Simulation summary

MnNbP2 in P-3m1, at 3 GPa by AM05 → net magnetization 0.38 Bohr magnetons per atom